First-principles data

When SnSi3S8 (C2) is calculated with MACE-MPA-0 (machine-learned potential), the ΔEf is -0.57 eV/atom.